Calculated properties

formula, symmetry, functional, remark, highest Γ-point phonon frequency [1/cm]
CoWSb2 (cobalt tungsten antimonide), P6_3/mmc, PET-OMat-S (machine-learned potential), without LO-TO splitting, 225
NaC9H7O7, P-1, DFT (PBEsol), without LO-TO splitting, 3360
PbHg2MgTe4, R3m, PET-OMAD-S+D3(BJ) (machine-learned potential), without LO-TO splitting, 263
RbCuGeF6, P312, DFT (PBEsol), without LO-TO splitting, 556